Calculated properties

r2SCAN with a full core hole predicts that an O atom (of a hydroxyl; neighbours Zn at 2.20 Å (which has 4 O), In at 2.21 Å (5 O), In at 2.26 Å (5 O); H at 0.975 Å; 0.97 Å from the defect) at interstitial H (charge +1; as a hydroxyl; nearest metals Zn at 2.6 Å, In at 2.6 Å, In at 2.7 Å, Zn at 2.9 Å and Zn at 3.1 Å) in amorphous InGaZnO4 of low density (5.24 g/cm³) (1 eV broadening, energy scale calibrated to ZnO's measured peak) (remark: such values missed their lab check; a learned potential made the glass) has an O K-edge absorption threshold (taken at a cross-section of 0.25 Mb) of 533.56 eV, a centre of gravity of the oxygen K-edge X-ray absorption spectrum over 528–548 eV of 538.93 eV and a position of the only O K-edge absorption peak of 535.5 eV.